Computed values

AsP$_7$ in No. 146
functional: HSE06 hybrid DFT
calculated minimum direct energy gap: 1.49 eV
mass density: 2.91 g cm⁻³

LiMgAsS$_4$ in No. 82
functional: HSE06 hybrid DFT
calculated minimum direct energy gap: 3.45 eV

Sc(C2H3O3N2)(OH)F in Cc
functional: HSE06 hybrid DFT
calculated minimum direct energy gap: 6.20 eV
mass density: 2.17 g cm⁻³
signed distance to the hull of all other phases (positive above): 48 meV/atom

PdGeS3 in C2/m
functional: HSE06 hybrid DFT
calculated minimum direct energy gap: 2.42 eV
calculated band gap including spin-orbit coupling: 2.17 eV

NaMgBi in No. 129
functional: HSE06 hybrid DFT
calculated minimum direct energy gap: 0.74 eV

NbVO$_5$ in No. 85
functional: r2SCAN+U
calculated minimum direct energy gap: 2.33 eV
calculated band gap including spin-orbit coupling: 2.27 eV

BaSm$_2$PtO$_5$ in No. 127
functional: HSE06 hybrid DFT
remark: 4f levels left out
calculated minimum direct energy gap: 4.01 eV

tri-α-PbO2-type ZnTa$_2$O$_6$
functional: r2SCAN meta-GGA
calculated minimum direct energy gap: 3.57 eV
observed: band gap = 4.36 eV